Computed values

Ru5W4Ti (P4/mmm), +2.4% biaxial strain in the (001) plane / r2SCAN meta-GGA / density of states within about 0.2 eV of the Fermi level 0.868 states/eV per atom / mean in-plane stress, positive in tension 9.227 GPa
Sn2Cu3Ag3 (Pmm2), -1% biaxial strain in the (001) plane / PET-OMAD-S (machine-learned potential) / volume 16 Å³ per atom